DFT results

Calculations on AlB2-type NbB₂ with PBEsol yield a lattice parameter a of 3.095 Å, a lattice constant c of 3.283 Å, a crystal density of 6.986 g/cc and an average nearest-neighbor distance of 2.000 Å. In the lab, it shows a = 3.086, c = 3.318 Å (AlB2 type) and a density of 6.9 g/cm³.